First-principles data

MnSnO3 (manganese metastannate) (space group R-3c) by HSE06 -> calculated least direct gap 2.51 eV, calculated band gap with spin-orbit coupling 2.50 eV
Sc3AuAl2 (space group P4/mmm) by r2SCAN -> states at Fermi level with spin-orbit coupling 0.55 per eV per atom